Simulation summary

SiGe(110)–IrGe interface
functional: r2SCAN
interfacial energy: 0.555 J/m²

yttrium scandate in R3c
functional: DD-RSH-CAM with spin-orbit coupling
computed band-gap energy: 7.54 eV
experiment: YScO3 (amorphous): band gap 6.0 eV (film)

monolayer antimonene on TaS2
functional: r2SCAN+rVV10
ideal work of separation (unrelaxed): 0.313 J/m²
interlayer distance: 3.26 Å
work function Φ of the contact: 6.11 eV
vacuum level with the sheet relative to that without it: -1.01 eV

NaCl(100)/RbF(100) interface, coincidence cell 2
functional: r2SCAN+rVV10 with HSE06 band edges
VBO (NaCl − RbF): 0.693 eV
CBO (NaCl − RbF): -0.363 eV